DFT results

[r2SCAN+rVV10] non-crystalline ZrSiO4, reaction Zr-O + NH3 → Zr-NH2 + H-O of one molecule with one Zr-O bond, one typical site: 2.24 Å bond, attacked Zr with 6 O neighbors, leaving O with 1 Si and 2 Zr neighbors, angles to the bond 106° and 129° (remark: this method missed its lab check on reaction energies; a learned potential made the glass; other bonds change too; the search is unsure in glasses with a metal; the attacked bond doesn't fully break): reaction energy relative to the gas-phase molecule and the pristine glass (negative = exothermic) = 1.13 eV
[rev-vdW-DF2] Al(iPr-amd)(CH3)2 adsorbed on Co(0001), iPr-amd: N,N'-diisopropylacetamidinate (remark: this method missed its lab check; some starts fell apart, so it may be short-lived): energy of adsorption (negative = exothermic) = -1.09 eV, formation energy relative to Al(s), CH4(g), NH3(g) and H2(g) = 5.59 eV
[r2SCAN] tellurium at the coincidence-lattice interface between the (111) face of Cu and the (0001) face of Ru, area per solute 0.72 nm², surface cell ratio 13:12, relative rotation 16.1°, residual Ru strain -2.7% / -2.7% (remark: not checked against measurements; an idealized interface, with no sites tried inside the Ru): ΔE_seg for the most stable segregation site, bulk Cu substitutional reference (negative = attractive) = -0.45 eV
[harmonic transition-state theory on optB88-vdW//rev-vdW-DF2] the reaction Ru(EtCp)(dmpd)* + O* → Ru(cyclo[C(CH2CH2)CHCHCHCH])(dmpd)* + OH* on Ru(10-11), dmpd: 2,4-dimethylpentadienyl (remark: the same calculation in rev-vdW-DF2 missed its lab check on barriers; an adsorbate's ring lies on the surface, and has nearly left its metal): log10 of the site-normalized backward rate constant in s⁻¹ at unit coverages, 300 °C = -23.6
[HSE06] wurtzite GaN [P63mc, No. 186], Hg_Ga center, charge +1, spin 1, about Cs symmetry, nucleus: N with 3 Ga at 1.95 to 1.96 Å and 1 Hg at 2.29 Å, with the most spin, mean of 2 alike: p contribution to the site's PAW-sphere spin magnetisation = 0.380 electrons
[r2SCAN] HfO4Zr [Pc, No. 7], Vac_O-Vac_O associate, on the O site with 2 Hf + 2 Zr neighbours at a mean 2.19 Å and the O site with 2 Hf + 2 Zr neighbours at a mean 2.19 Å, net spin 0 μB at charge 0 and 1 μB at charge -1, metastable configuration at charge 0 (remark: one charge is never the lowest (negative U); the host also self-traps holes; such energies were too low in their lab check): vertical emission energy for radiative hole capture at charge state -1 = 3.44 eV
[transition-state theory on HSE06-D3(BJ)//r2SCAN+rVV10] Si(100)-(2×1), with one Br on each dimer atom, etch step (*Si)2SiBr2 + HCl(g) → (*Si)SiBr2Cl + *SiH (HCl breaking the Si-Si back bond; once the site has reacted with 1 Br2), 1.18 nm² cell (remark: r2SCAN+rVV10 missed its lab check on barriers; a barrierless path may exist; a lower path may exist; includes the strain of a crowded layer; one ligand starts as a bridge to another atom): log10 of the elementary-step rate per free surface site in s⁻¹ from the gas at p = 1 Torr and T = 25 °C = -29.5, log10 of the elementary-step rate per free surface site in s⁻¹ from the gas at p = 1 Torr and T = 250 °C = -15.9, log10 of the elementary-step rate per free surface site in s⁻¹ from the gas at p = 1 Torr and T = 600 °C = -8.5, log10 of the rate constant in s⁻¹ for reaction from the adsorbed state at 25 °C = -23.7, log10 of the rate constant in s⁻¹ for reaction from the adsorbed state at 250 °C = -8.8
[HSE06] wurtzite AlN, As_N center, net spin moment: 2 μB for charge +2, 1 μB for charge +1 (remark: the spin is unsure): configuration-coordinate difference ΔQ between the q = +2 and q = +1 equilibrium geometries = 1.55 amu^½ Å, max. atomic displacement, +2/+1 = 0.13 Å
[transition-state theory on HSE06-D3(BJ)//r2SCAN+rVV10] α-cristobalite SiO2(101) surface with 4.9 single silanols/nm², etch step (*NH)SiF2(CH3) + H2O(g) → *NH2 + SiF2(CH3)(OH)(g) (H2O breaking the last Si-N back bond), simulation cell of 1.63 nm² (remark: r2SCAN+rVV10 missed its lab check on barriers): log10 of the elementary-step rate per free surface site in s⁻¹ from the gas at p = 1 Torr and T = 25 °C = -7.8, log10 of the elementary-step rate per free surface site in s⁻¹ from the gas at p = 1 Torr and T = 250 °C = -3.6, log10 of the elementary-step rate per free surface site in s⁻¹ from the gas at p = 1 Torr and T = 600 °C = -1.2, log10 of the rate constant in s⁻¹ for reaction from the adsorbed state at 25 °C = -6.8, log10 of the rate constant in s⁻¹ for reaction from the adsorbed state at 250 °C = 1.6, log10 of the rate constant in s⁻¹ for reaction from the adsorbed state at 600 °C = 6.0
[RPBE//rev-vdW-DF2] reaction Co(tmeda)Cl2* → Co(tmeda)Cl* + Cl* on Si-terminated CoSi2(111) precovered with 6.1 Co per nm², 1.49 nm² cell, tmeda: tetramethylethylenediamine (remark: the saddle has no imaginary mode on a rigid slab): transition-state energy referenced to the vapor-phase reactant = -0.45 eV
[HSE06] 4H-CSi [P63mc, No. 186], Au_Si center, 4H polytype, charge -1, spin 1, on the hexagonal site of Si, about Cs symmetry, nucleus: Si with 4 C at 1.82 to 1.89 Å, 3.16 Å from the atom with the most spin (remark: the ground state is unsure; the isotropic part lacks core polarization): isotropic hyperfine constant a(²⁹Si) = 7.67 MHz, anisotropic HF interaction constant b for ²⁹Si (defined by A∥ = a + 2b) = 0.23 MHz
[r2SCAN with semicore states] amorphous 5:1:6 indium-gallium-zinc oxide, In atom (bonded to 6 O at 2.14 to 2.35 Å), quenched structure 6, no defects (remark: such values missed their lab check, which had only other elements; a learned potential made the glass): C_Q (e²qQ/h) of ¹¹⁵In = -90 MHz